DFT results

1. cubic Cu₃N, +3% uniaxial strain along [111]: AM05 ΔE vs. the undeformed cell 2.036 meV per atom, uniaxial stress σ (positive in tension) 1.712 GPa
2. NaCaLaCl₆ in P3: DFT-r2SCAN (remark: doubtful) directionally averaged hole effective mass (harmonic mean) 2.575 m0
3. Cd₅Hg₃S₈ in P3m1, -2% biaxial strain in the (0001) plane: r²SCAN50 calculated E_gap 3.66 eV
4. V₄Mo in R3̄m, at 16 GPa: DFT-HSE06 N(E) within ~0.2 eV of EF 0.910 states/eV per atom
5. BaCaPF in P4/nmm: DFT-PBEsol (remark: without LO-TO splitting) highest optical phonon frequency at Γ 304 cm^-1
6. Cs₂HfCl₄Br₂ in I4/mmm: DFT-HSE06 ΔHf -2.09 eV/atom
7. Lu₂NSeF in C2/m: DFT-r2SCAN mass density 8.835 g/cc, average nearest-neighbor distance 2.342 Å, unit-cell parameter a 12.52 Å, cell length b 3.744 Å, unit cell dimension c 9.087 Å, lattice parameter β (conventional cell) 125.4 deg
8. NbSi₃C₄ in Cm: MACE-MPA-0 (machine-learned potential) volume per atom 11.5 Å^3/atom
9. Co5Pd in P-3m1, at 10 GPa: DFT-PBEsol net magnetic moment μ 1.41 μB per atom
10. CaZrCo₂ in P4/mmm: PET-OMat-S (machine-learned potential) GH 41.66 GPa, E_VRH 107.0 GPa, c11 151.9 GPa, c12 54.20 GPa, c13 46.58 GPa, c33 146.4 GPa
11. Cs₂O₈IBr in I4̄m2: sX-LDA volume per atom 19.1 Å^3/atom
12. CaMo2O4 in I41/amd, +3.6% uniaxial strain along [100]: DFT-HSE06 calculated direct gap Eg,dir 1.987 eV, maximum site-projected spin moment 1.796 Bohr magnetons, ΔE vs. the undeformed cell 12.43 meV per atom, uniaxial stress σ (positive in tension) 9.150 GPa